DFT results

adsorbate-free Si(100)-p(2×2) with tilted Si–Si dimers, etch step Br2(g) → 2 Br (each on 1 Si) (Br2 breaking its Br-Br bond), 1.18 nm² slab model by r²SCAN+rVV10 → outward dipole moment of the cell with the products adsorbed, relative to the unreacted surface -0.13 e Å